[r2SCAN meta-GGA] Sn3GeS6SeTe [No. 8]: formation energy = -0.35 eV/atom
[r2SCAN+D3(BJ)] Zr3TaSe7Te [No. 8]: formation energy = -1.32 eV/atom
[AM05] Co3RhAs4P4 [P1] (remark: doubtful: it includes the strain energy of another functional's geometry): formation energy = -0.52 eV/atom
[DFT (PBEsol)] Hf11ZrFe2Ni2 [No. 38]: formation energy = -0.18 eV/atom
[DFT (PBEsol)] Ba4CaZn [No. 123]: formation energy = -0.03 eV/atom
[MACE-MPA-0 (machine-learned potential)] PbSb2O6-type CaSb2O6 [P-31m]: formation energy = -2.09 eV/atom
[DFT-LDA] Ga8TeSe3S4 [No. 8] (remark: doubtful: it includes the strain energy of another functional's geometry): formation energy = -0.58 eV/atom
[MS1] AlGaIn6N6As2 [No. 8] (remark: doubtful: it includes the strain energy of another functional's geometry): formation energy = 0.01 eV/atom
[OFR2] AgInSn2 [No. 123] (remark: doubtful: it includes the strain energy of another functional's geometry): formation energy = 0.09 eV/atom
[MS2] HfP2O6Cl2 [No. 164] (remark: doubtful: it includes the strain energy of another functional's geometry): formation energy = -2.26 eV/atom
[PET-OMat-S (machine-learned potential)] TaNb4Se2S2 [No. 12]: formation energy = -0.75 eV/atom
[MACE-MPA-0 (machine-learned potential)] Co3Pd2 [P3m1]: formation energy = 0.08 eV/atom
[SOGGA] RbSrCl3 [Pnma] (remark: doubtful: it includes the strain energy of another functional's geometry): formation energy = -2.27 eV/atom
[PET-MAD-S 1.6+D3(BJ) (machine-learned potential)] InGa3PAs3 [No. 160]: formation energy = -0.40 eV/atom
[DFT (PBEsol)] Nb2ZrVB3 [No. 8]: formation energy = -0.39 eV/atom
[HSE06 hybrid DFT] YScZnIn [No. 216] (remark: doubtful: it includes the strain energy of another functional's geometry): formation energy = -0.47 eV/atom
[DFT (PBEsol)] V2Cu5Ni [No. 115]: formation energy = 0.10 eV/atom
[MACE-MPA-0 (machine-learned potential)] Ge2C3 [No. 8]: formation energy = 0.68 eV/atom
[DFT (PBEsol)] RhIn2 [No. 140]: formation energy = -0.35 eV/atom
[DFT-LDA] Ba2SiS4 [No. 40] (remark: doubtful: it includes the strain energy of another functional's geometry): formation energy = -1.69 eV/atom
[HSE06 hybrid DFT] CaScHf2N4 [No. 74] (remark: doubtful: it includes the strain energy of another functional's geometry): formation energy = -1.79 eV/atom
[DFT (PBEsol)] Y2Au2Zn3 [No. 12]: formation energy = -0.60 eV/atom
[DFT (PBEsol)] Cu7Al [No. 166]: formation energy = 0.00 eV/atom
[r2SCAN meta-GGA] In3Al2P3Sb2 [No. 8]: formation energy = -0.37 eV/atom